Simulation summary

Fe2CoSi (space group Pmmm)
functional: DFT-r2SCAN
permittivity at 633 nm (ε1): 0.13
permittivity at 633 nm (ε2): 23